Simulation summary

PBEsol predicts that trigonal CsRbHfF6 (P3m1) (remark: doubtful: it includes the strain energy of another functional's geometry) has a formation energy referenced to the P-3m1 phases of Cs2HfF6 and Rb2HfF6 of 3.963 meV/atom.